DFT results

- formation of [Pb(C3H4N2)(OH)(H2O)2]⁺ from [Pb(H2O)6]²⁺ and C3H3N2⁻ with release of 3 H2O in aqueous solution, ligand, in any protonation state: pyrazole: LC-ωPBE-D3(BJ)/SMD//B3LYP-D4 with no outer waters (remark: the same calculation in ωB97M-V/SMD missed its lab check; the method's mean absolute error on like measurements is 8.8 log units) log10 of the binding constant at 25 °C 18.3
- the aqueous equilibrium [ZrF5(H2O)]⁻ + F⁻ ⇌ [ZrF6]²⁻ + H2O: PBE0-D3(BJ)/SMD//B3LYP-D4 with no outer waters (remark: the same calculation in ωB97M-V/SMD missed its lab check; the method's mean absolute error on like measurements is 8.8 log units) log10 of the binding constant at 25 °C 16.0
- reaction [Cu(H2O)4]⁺ + C2H3O2⁻ ⇌ [Cu(C2H3O2)(H2O)] + 3 H2O in aqueous solution, ligand, in any protonation state: acetate: ωB97M-V/SMD//B3LYP-D4 with no outer waters (remark: this method missed its lab check; the method's mean absolute error on like measurements is 8.1 log units) log10 of the binding constant at 25 °C 7.7, standard Gibbs energy of reaction at 25 °C -43.8 kJ/mol
- ligand-exchange equilibrium [Sn(H2O)5]²⁺ + C6H5N3 ⇌ [Sn(C6H5N3)(H2O)3]²⁺ + 2 H2O in water, ligand, in any protonation state: benzotriazole: ωB97M-V/SMD//B3LYP-D4 with 12 explicit outer waters plus a DLPNO-CCSD(T) correction found without them (remark: the same calculation in ωB97M-V/SMD missed its lab check; the method's mean absolute error on like measurements is 2.3 log units) log10 of the binding constant at 25 °C 0.0
- the aqueous equilibrium [Ga(H2O)6]³⁺ + C3H4N2 ⇌ [Ga(C3H4N2)(H2O)5]³⁺ + H2O, ligand, in any protonation state: pyrazole: PBE0-D3(BJ)/SMD//B3LYP-D4 with no outer waters (remark: the same calculation in ωB97M-V/SMD missed its lab check; the method's mean absolute error on like measurements is 8.8 log units) log10 of the binding constant at 25 °C 4.0
- aqueous equilibrium [Cu(H2O)4]⁺ + C6H6NO6³⁻ ⇌ [Cu(C6H6NO6)(H2O)]²⁻ + 3 H2O, ligand, in any protonation state: nitrilotriacetate: PBE0-D3(BJ)/SMD//B3LYP-D4 with no outer waters (remark: the same calculation in ωB97M-V/SMD missed its lab check; the method's mean absolute error on like measurements is 8.8 log units) log10 of the binding constant at 25 °C 17.8
- aqueous-phase complexation of [PbCl3(H2O)]⁻ with Cl⁻ yielding [PbCl4]²⁻ and H2O: r2SCAN-D4/SMD//B3LYP-D4 with 12 explicit outer waters (remark: the same calculation in ωB97M-V/SMD missed its lab check; the method's mean absolute error on like measurements is 1.9 log units; a species may have a lower form) log10 of the binding constant at 25 °C -1.1
- displacement of one H2O from [Ru(H2PO4)(H2O)5]²⁺(aq) by H2PO4⁻(aq) to form [Ru(H2PO4)2(H2O)4]⁺(aq), ligand, in any protonation state: phosphate: PBE0-D3(BJ)/SMD//B3LYP-D4 with 12 explicit outer waters (remark: the same calculation in ωB97M-V/SMD missed its lab check; the method's mean absolute error on like measurements is 2.2 log units) log10 of the binding constant at 25 °C 2.1
- the aqueous equilibrium [Al(H2O)6]³⁺ + C5H7O2⁻ ⇌ [Al(C5H7O2)(H2O)4]²⁺ + 2 H2O, ligand, in any protonation state: acetylacetonate: ωB97M-V/C-PCM//B3LYP-D4 with no outer waters (remark: the same calculation in ωB97M-V/SMD missed its lab check) log10 of the binding constant at 25 °C 33.3
- aqueous equilibrium [Sn(H2O)6]⁴⁺ + Cl⁻ ⇌ [SnCl(H2O)5]³⁺ + H2O: r2SCAN-D4/SMD//B3LYP-D4 with no outer waters (remark: the same calculation in ωB97M-V/SMD missed its lab check; the method's mean absolute error on like measurements is 8.8 log units) log10 of the binding constant at 25 °C 22.5
- the aqueous equilibrium [In(C2H3N3)(H2O)5]³⁺ + C2H3N3 ⇌ [In(C2H3N3)2(H2O)4]³⁺ + H2O, ligand, in any protonation state: 1,2,4-triazole: LC-ωPBE-D3(BJ)/SMD//B3LYP-D4 with no outer waters (remark: the same calculation in ωB97M-V/SMD missed its lab check; the method's mean absolute error on like measurements is 8.8 log units) log10 of the binding constant at 25 °C 2.1
- displacement of one H2O from [Ru(H2O)6]²⁺(aq) by C3H3N2⁻(aq) to form [Ru(C3H4N2)(OH)(H2O)4]⁺(aq), ligand, in any protonation state: pyrazole: LC-ωPBE-D3(BJ)/SMD//B3LYP-D4 with no outer waters (remark: the same calculation in ωB97M-V/SMD missed its lab check; the method's mean absolute error on like measurements is 8.8 log units) log10 of the binding constant at 25 °C 20.4
- the aqueous equilibrium [PbF(H2O)3]⁺ + F⁻ ⇌ [PbF2(H2O)] + 2 H2O: ωB97M-V/SMD//B3LYP-D4 with 12 explicit outer waters plus a DLPNO-CCSD(T) correction found without them (remark: the same calculation in ωB97M-V/SMD missed its lab check; the method's mean absolute error on like measurements is 2.3 log units) log10 of the binding constant at 25 °C 1.7
- formation of [Co(H2PO4)2(H2O)4] from [Co(H2PO4)(H2O)5]⁺ and H2PO4⁻ in aqueous solution with loss of H2O, ligand, in any protonation state: phosphate: r2SCAN-D4/SMD//B3LYP-D4 with 12 explicit outer waters (remark: the same calculation in ωB97M-V/SMD missed its lab check; the method's mean absolute error on like measurements is 1.9 log units) log10 of the binding constant at 25 °C 0.9
- the aqueous equilibrium [Pt(H2O)4]²⁺ + C3H4N2 ⇌ [Pt(C3H4N2)(H2O)3]²⁺ + H2O, ligand, in any protonation state: imidazole: PBE0-D3(BJ)/SMD//B3LYP-D4 with no outer waters (remark: the same calculation in ωB97M-V/SMD missed its lab check; the method's mean absolute error on like measurements is 8.8 log units) log10 of the binding constant at 25 °C 16.7
- complex formation step C3H4N2 + [Au(H2O)4]³⁺ ⇌ [Au(C3H4N2)(H2O)3]³⁺ + H2O in aqueous medium, ligand, in any protonation state: imidazole: PBE0-D3(BJ)/SMD//B3LYP-D4 with 12 explicit outer waters (remark: the same calculation in ωB97M-V/SMD missed its lab check; the method's mean absolute error on like measurements is 2.2 log units) log10 of the binding constant at 25 °C 13.4
- the aqueous equilibrium [In(H2O)6]³⁺ + C6H6NO6³⁻ ⇌ [In(C6H6NO6)(H2O)3] + 3 H2O, ligand, in any protonation state: nitrilotriacetate: ωB97M-V/SMD//B3LYP-D4 with no outer waters (remark: this method missed its lab check; the method's mean absolute error on like measurements is 8.1 log units) log10 of the binding constant at 25 °C 43.6, standard Gibbs energy of reaction at 25 °C -248.7 kJ/mol
- formation of [Sn(C2H3N3)(OH)(H2O)2]⁺ from [Sn(H2O)5]²⁺ and C2H2N3⁻ with release of 2 H2O in aqueous solution, ligand, in any protonation state: 1,2,4-triazole: ωB97M-V/SMD//B3LYP-D4 with 12 explicit outer waters plus a DLPNO-CCSD(T) correction found without them (remark: the same calculation in ωB97M-V/SMD missed its lab check; the method's mean absolute error on like measurements is 2.3 log units) log10 of the binding constant at 25 °C 9.3
- aqueous-phase complexation of [InCl4(H2O)2]⁻ with Cl⁻ yielding [InCl5(H2O)]²⁻ and H2O: ωB97M-V/SMD//B3LYP-D4 with 12 explicit outer waters plus a DLPNO-CCSD(T) correction found without them (remark: the same calculation in ωB97M-V/SMD missed its lab check; the method's mean absolute error on like measurements is 2.3 log units) log10 of the binding constant at 25 °C -5.4
- reaction [Cu(H2O)4]⁺ + C3H3N2⁻ ⇌ [Cu(C3H4N2)(OH)] + 3 H2O in aqueous solution, ligand, in any protonation state: imidazole: PBE0-D3(BJ)/SMD//B3LYP-D4 with no outer waters (remark: the same calculation in ωB97M-V/SMD missed its lab check; the method's mean absolute error on like measurements is 8.8 log units) log10 of the binding constant at 25 °C 20.1
- formation of [Pb(HO2)(H2O)4]⁺ from [Pb(H2O)6]²⁺ and HO2⁻ with release of 2 H2O in aqueous solution, ligand, in any protonation state: peroxide: ωB97M-V/SMD//B3LYP-D4 with no outer waters (remark: this method missed its lab check; the method's mean absolute error on like measurements is 8.1 log units) log10 of the binding constant at 25 °C 11.7, standard Gibbs energy of reaction at 25 °C -67.0 kJ/mol
- ligand exchange [Sr(H2O)9]²⁺ + C2O4²⁻ ⇄ [Sr(C2O4)(H2O)6]⁰ + 3 H2O in aqueous medium, ligand, in any protonation state: oxalate: r2SCAN-D4/SMD//B3LYP-D4 with 12 explicit outer waters (remark: the same calculation in ωB97M-V/SMD missed its lab check; the method's mean absolute error on like measurements is 1.9 log units) log10 of the binding constant at 25 °C 3.5
- the aqueous equilibrium [Co(H2O)6]²⁺ + C2H7NO ⇌ [Co(C2H7NO)(H2O)4]²⁺ + 2 H2O, ligand, in any protonation state: ethanolamine: LC-ωPBE-D3(BJ)/SMD//B3LYP-D4 with no outer waters (remark: the same calculation in ωB97M-V/SMD missed its lab check; the method's mean absolute error on like measurements is 8.8 log units) log10 of the binding constant at 25 °C 8.4
- the aqueous equilibrium [In(H2O)6]³⁺ + S2O3²⁻ ⇌ [In(S2O3)(H2O)5]⁺ + H2O, ligand, in any protonation state: thiosulfate: ωB97M-V/SMD//B3LYP-D4 with 12 explicit outer waters plus a DLPNO-CCSD(T) correction found without them (remark: the same calculation in ωB97M-V/SMD missed its lab check; the method's mean absolute error on like measurements is 2.3 log units; a structure keeps a stray imaginary mode) log10 of the binding constant at 25 °C 5.9
- complex formation step CH4N2O + [Ru(H2O)6]³⁺ ⇌ [Ru(CH4N2O)(H2O)5]³⁺ + H2O in aqueous medium, ligand, in any protonation state: urea: r2SCAN-D4/SMD//B3LYP-D4 with no outer waters (remark: the same calculation in ωB97M-V/SMD missed its lab check; the method's mean absolute error on like measurements is 8.8 log units) log10 of the binding constant at 25 °C 4.6
- aqueous equilibrium [Fe(CN)4(H2O)2]²⁻ + CN⁻ ⇌ [Fe(CN)5(H2O)]³⁻ + H2O, ligand, in any protonation state: cyanide: LC-ωPBE-D3(BJ)/SMD//B3LYP-D4 with no outer waters (remark: the same calculation in ωB97M-V/SMD missed its lab check; the method's mean absolute error on like measurements is 8.8 log units; a species may have a lower form) log10 of the binding constant at 25 °C 11.9
- reaction [Ag(H2O)5]⁺ + CH2N5⁻ ⇌ [Ag(CH2N5)(H2O)] + 4 H2O in aqueous solution, ligand, in any protonation state: 5-aminotetrazolate: LC-ωPBE-D3(BJ)/SMD//B3LYP-D4 with no outer waters (remark: the same calculation in ωB97M-V/SMD missed its lab check; the method's mean absolute error on like measurements is 8.8 log units; a structure keeps a stray imaginary mode) log10 of the binding constant at 25 °C 11.4
- reaction [Cu(H2O)4]⁺ + C6H4N3⁻ ⇌ [Cu(C6H4N3)(H2O)] + 3 H2O in aqueous solution, ligand, in any protonation state: benzotriazole: PBE0-D3(BJ)/SMD//B3LYP-D4 with 12 explicit outer waters (remark: the same calculation in ωB97M-V/SMD missed its lab check; the method's mean absolute error on like measurements is 2.2 log units) log10 of the binding constant at 25 °C 9.9
- the aqueous equilibrium [Cu(H2O)4]⁺ + C6H12NO4⁻ ⇌ [Cu(C6H12NO4)(H2O)] + 3 H2O, ligand, in any protonation state: bicinate: LC-ωPBE-D3(BJ)/SMD//B3LYP-D4 with no outer waters (remark: the same calculation in ωB97M-V/SMD missed its lab check; the method's mean absolute error on like measurements is 8.8 log units) log10 of the binding constant at 25 °C 12.5
- ligand substitution [Sc(H2O)7]³⁺ + H2PO4⁻ → [Sc(H2PO4)(H2O)5]²⁺ + 2 H2O in water, ligand, in any protonation state: phosphate: ωB97M-V/C-PCM//B3LYP-D4 with no outer waters (remark: the same calculation in ωB97M-V/SMD missed its lab check) log10 of the binding constant at 25 °C 18.2
- ligand-exchange equilibrium [Pb(H2O)6]²⁺ + C2H7NO ⇌ [Pb(C2H7NO)(H2O)4]²⁺ + 2 H2O in water, ligand, in any protonation state: ethanolamine: LC-ωPBE-D3(BJ)/SMD//B3LYP-D4 with no outer waters (remark: the same calculation in ωB97M-V/SMD missed its lab check; the method's mean absolute error on like measurements is 8.8 log units) log10 of the binding constant at 25 °C 6.8
- formation of [Zn(C2H4NO2)(H2O)4]⁺ from [Zn(H2O)6]²⁺ and C2H4NO2⁻ with release of 2 H2O in aqueous solution, ligand, in any protonation state: acetohydroxamate: PBE0-D3(BJ)/SMD//B3LYP-D4 with no outer waters (remark: the same calculation in ωB97M-V/SMD missed its lab check; the method's mean absolute error on like measurements is 8.8 log units) log10 of the binding constant at 25 °C 16.1